formula, symmetry, method, volume per atom [A^3/atom]
Zr24Sn7TeO64, P-43m, DFT (r2SCAN), 11.3